Simulation summary

At the LDA level, SrCaO4 (space group P2/c, #13) (remark: doubtful: it includes the strain energy of another functional's geometry) shows a ΔE_mix vs. C2/c SrO2 and C2/c CaO2 of 12.89 meV/atom. At the optB86b-vdW level, SrSn2N2 (space group R-3m) shows a conduction-band effective mass of 0.15 m0. At the HSE06 level, In2AlGaTe3Se (space group Cm, #8) shows a formation enthalpy of -0.47 eV/atom. At the PET-MAD-S 1.6 (machine-learned potential) level, CaCuO2 (space group P4/mmm, #123) (+0.75% axial strain in the [110] direction) shows a frequency of the lowest Γ-point optical mode (negative values denote imaginary frequencies) of 117.1 cm-1.